Simulation summary

formula; symmetry; system; theory; remark; result
beryllium- and titanium-codoped wurtzite GaN, with 4.17% and 4.17% of cation sites occupied, respectively; -; zero external stress, random alloy modelled by one Ga44Be2Ti2N48 SQS, no domain walls; DFT-r2SCAN; not checked against measurements; "elastic constant C11 353 GPa; elastic constant C12 132 GPa; elastic constant C13 99 GPa; elastic constant C33 384 GPa; elastic constant C44 95 GPa"
CF3COOH on clean TiN(100); -; undissociated, 0.86 molecules/nm²; rev-vdW-DF2; at best metastable, as a reacted form is lower in r2SCAN+rVV10; shortest bond from adsorbate O to surface Ti 2.04 Å
monoclinic HfO2; P21/c; Mo on Hf's site, net spin 1 μB at charge -3 and 0 μB at charge -4, in a metastable form at charge -3; DFT-r2SCAN; "one charge is never the lowest (negative U); one charge would lose its carrier to a band; such values missed their lab check"; "relaxation energy (charge -3, from the geometry of charge -4) 0.86 eV; Huang Rhys factor (charge -3, from the geometry of charge -4) 27; effective phonon energy (charge -3, along the -3/-4 configuration coordinate) 25 meV; relaxation energy (charge -4, from the geometry of charge -3) 0.77 eV; Huang Rhys factor (charge -4, from the geometry of charge -3) 22; effective phonon energy (charge -4, along the -3/-4 configuration coordinate) 26 meV"
F at an interstitial site in amorphous In-Ga-Zn oxide (In:Ga:Zn = 3:1:2 at. ratio); -; site where it relaxes to a fluoride ion in the -1 charge state, F coordinated to Zn (1.94 Å) and In (2.18 Å), Fermi level at the CBM, relative to ½F2; HISS; "a learned potential made the glass; not checked against measurements; one site in one model"; formation energy (charge -1) -3.59 eV
rutile TiO2 with 2 Al for Ti and 1 O vacancy in 8 formula units; -; lowest arrangement found, (110) film at -2% biaxial strain, space group Cm, the ideal rutile cell's axes a ≤ b, single domain at 0 K and fixed strain; DFT (LDA); "the same calculation in r2SCAN+rVV10 missed its lab check; r2SCAN+rVV10 missed a lab check of how strain shifts anatase's soft mode; undoped rutile TiO2 comes out much too soft"; "polarization induced by 1 MV/cm (normal to the film, in the softer sense) 2.20 μC/cm²; energy density stored at 1 MV/cm (normal to the film, in the softer sense) 1.11 J/cm³"
non-crystalline Si3N4 with 4.3 NH2 and 4.3 NH groups per square nanometre and MoO2Br grafted onto N by reaction of MoO2Br2 with a surface N-H group (HBr released); -; reaction MoO2Br* + H2 → MoHO2* + HBr, lateral cell area 1.16 nm², under 10 Pa of gas; transition-state theory on HSE06-D3(BJ)//r2SCAN+rVV10; "not checked against measurements; its edge-sharing tetrahedra may be unusually reactive; one patch of a glass that a learned potential made; the adsorbed by-product has given its proton to another atom; the precursor's own reaction is doubtful; the slab has a lower form"; "log10 of the reverse rate constant in s⁻¹ (250 °C) 7.1; Arrhenius activation energy of desorption of the gaseous product (250 °C) 0.81 eV; log10 of the rate constant of desorption of the gaseous product in s⁻¹ (250 °C) 7.7"
MoO2Cl2 on anatase TiO2(101) fluorinated to 5.2 nm⁻² terminal F plus 5.2 nm⁻² bridging F; -; coverage 0.86 per nm², reacted: MoO2FCl2 (with F from the surface, on F and Ti); HSE06-D3//r2SCAN+rVV10; "not checked against measurements; other products may be lower"; reactive adsorption energy from the gas (negative if exothermic) -0.61 eV
a-InGaZnO4 (cooling rate 3 K/ps); -; "Zn atom (neighbours O at 1.95, 1.99, 2.03 and 2.04 Å; nearest metal Zn at 2.95 Å; 2.43 Å from the defect) at interstitial H (charge +1; as a hydroxyl; nearest metals Ga at 2.3 Å, Zn at 2.4 Å, Zn at 2.5 Å, Ga at 2.6 Å and Zn at 3.2 Å)"; HSE06 on r2SCAN geometries; "such values missed their lab check; a learned potential made the glass; the sign means little, as η is near 1"; "quadrupole coupling C_Q of ⁶⁷Zn -17.3 MHz; field-gradient asymmetry η 0.87"